Calculated properties

We ran scalar-relativistic r2SCAN on an isolated neutral Ca–Sb atom pair (zero of energy at infinitely separated atoms, lowest electronic state obtained) (remark: not checked against measurements) and found that its interaction energy at a separation of 2 Å is 3.093 eV, its interaction energy at a separation of 2.2 Å is 0.707 eV, its interaction energy at a separation of 2.4 Å is -0.534 eV and its interaction energy at a separation of 2.6 Å is -1.217 eV.

When an isolated neutral Sn–Lu atom pair (zero of energy at infinitely separated atoms, lowest electronic state obtained) is calculated with scalar-relativistic LDA (remark: not checked against measurements), the interaction energy at a separation of 0.9 Å is 416.8 eV, the interaction energy at a separation of 1 Å is 262.6 eV, the interaction energy at a separation of 1.1 Å is 170.3 eV, the interaction energy at a separation of 1.2 Å is 112.2 eV, the interaction energy at a separation of 1.3 Å is 73.88 eV and the interaction energy at a separation of 1.4 Å is 48.56 eV.